{"compound": "Pd3Se4", "space_group": "Fd-3m", "method": "PBEsol+SOC", "D(E) averaged from about 0.4 eV below to about 0.4 eV above EF [states/eV per atom]": 0.531}
{"compound": "CaAlCl6", "space_group": "Fm-3m", "method": "PET-MAD-S 1.6 (machine-learned potential)", "Hill-averaged shear modulus GH [GPa]": 16.34, "VRH Young's modulus [GPa]": 41.42, "elastic constant C11 [GPa]": 78.92, "elastic constant C12 [GPa]": 5.07, "elastic constant C44 [GPa]": 8.79, "ν (Hill average)": 0.268}
{"compound": "CoRu2Sb", "space_group": "Fm-3m, No. 225", "method": "optB88-vdW+SOC", "total magnetic moment per atom [μB per atom]": 0.58}
{"compound": "C5Cl8F4N2O", "space_group": "C2/c, No. 15", "method": "r2SCAN+rVV10", "directionally averaged hole effective mass (harmonic mean) [m_0]": 3.672}
{"compound": "Au2Mo", "space_group": "P6/mmm, No. 191", "method": "WC", "total magnetic moment per atom [μB per atom]": 0.02}
{"compound": "Mo3ReSSe7", "space_group": "Pm, No. 6", "method": "TM", "D(E) averaged from about 0.4 eV below to about 0.4 eV above EF [states/eV per atom]": 0.241}
{"compound": "Li14MnCuO9", "space_group": "P3", "system": "+1% biaxial strain in the (0001) plane", "method": "r2SCAN", "atomic volume [Å³/atom]": 9.2}
{"compound": "CGaTi2", "space_group": "R3m, No. 160", "system": "+1% uniaxial deformation along [1-100]", "method": "LDA", "D(E) averaged from about 0.2 eV below to about 0.2 eV above EF [states/eV per atom]": 0.336, "mean Fermi velocity ⟨vF⟩ [10⁵ m/s]": 4.291}
{"compound": "NbTa8", "space_group": "I4/mmm, No. 139", "system": "using the NbW8 cell parameters", "method": "OFR2", "calculated bandgap energy [eV]": 0.00}
{"compound": "Cl6In2KTi", "space_group": "R3, No. 146", "system": "-3% uniaxial deformation along [1-100]", "method": "PBEsol+DMFT", "largest long-lived d-shell local moment in the paramagnetic state [Bohr magnetons]": 0.989, "maximum short-time (τ = 0) d-shell moment [Bohr magnetons]": 1.387}
{"compound": "MgPb2Te4Zn", "space_group": "I-4, No. 82", "method": "DD-r2SCANH", "calculated bandgap energy [eV]": 1.46}
{"compound": "CrB-type BMn", "system": "(010) in-plane biaxial strain of +1.6%", "method": "PBEsol", "D(E) averaged from about 0.2 eV below to about 0.2 eV above EF [states/eV per atom]": 0.577, "mean Fermi velocity ⟨vF⟩ [10⁵ m/s]": 2.674, "spin polarization around the Fermi energy [%]": 12.75, "largest single-site spin moment (m_max) [Bohr magnetons]": 1.651, "energy difference ΔE with respect to the unstrained lattice [meV/atom]": 6.798, "mean in-plane stress (negative in compression) [GPa]": 8.427}
{"compound": "Hg3Pt3Sc2Zr", "space_group": "Amm2, No. 38", "method": "PBEsol", "atomic volume [Å³/atom]": 18.7}
{"compound": "Cl2Ti", "space_group": "Fmm2, No. 42", "system": "(010) in-plane biaxial strain of +0.5%", "method": "LDA", "remark": "doubtful", "directionally averaged hole effective mass (harmonic mean) [m_0]": 1.237}
{"compound": "BiScZr", "space_group": "P4/nmm, No. 129", "method": "PBEsol", "calculated bandgap energy [eV]": 0.00}
{"compound": "RhCoHgAl", "space_group": "F-43m", "method": "HSE06", "D(E) averaged from about 0.2 eV below to about 0.2 eV above EF [states/eV per atom]": 0.330, "spin polarization around the Fermi energy [%]": -2.19, "largest single-site spin moment (m_max) [Bohr magnetons]": 1.804}
{"compound": "Co2LiSi", "space_group": "Fm-3m, No. 225", "method": "HSE06", "atomic volume [Å³/atom]": 9.7}
{"compound": "Bi4S7Sn", "space_group": "Cm, No. 8", "system": "-4.5% uniaxial deformation along [100]", "method": "B3PW91", "calculated smallest valence-to-conduction band gap at the same k-point [eV]": 1.181}
{"compound": "Ba2O8Ru3", "space_group": "C2/m, No. 12", "system": "(001) in-plane biaxial strain of -3.6%", "method": "MGGAC", "D(E) averaged from about 0.4 eV below to about 0.4 eV above EF [states/eV per atom]": 0.561}
{"compound": "LuSbY", "space_group": "P4/nmm, No. 129", "method": "PET-MAD-S 1.6 (machine-learned potential)", "min. optical phonon freq. at Γ (imag. as negative) [cm^-1]": 68.30}
{"compound": "Ag3LaMg3Pr2", "space_group": "Amm2, No. 38", "method": "SevenNet-l3i5 (machine-learned potential)", "Hill-averaged shear modulus GH [GPa]": 10.12, "VRH Young's modulus [GPa]": 28.42, "ν (Hill average)": 0.405, "speed of sound (longitudinal, polycrystalline) [km s⁻¹]": 3.308, "transverse acoustic velocity vT in polycrystalline form [km s⁻¹]": 1.324, "θD^el [K]": 150.5}
{"compound": "Ir3RuSe8", "space_group": "R-3, No. 148", "method": "r2SCAN", "atomic volume [Å³/atom]": 18.3}
{"compound": "OS2Sb2", "space_group": "C2/m, No. 12", "method": "r2SCAN+D3(BJ)", "directionally averaged hole effective mass (harmonic mean) [m_0]": 1.413}
{"compound": "BaIn2O6Sn", "space_group": "R-3, No. 148", "system": "using the SrIn2SnO6 cell parameters", "method": "PBEsol", "bulk modulus B0 [GPa]": 123}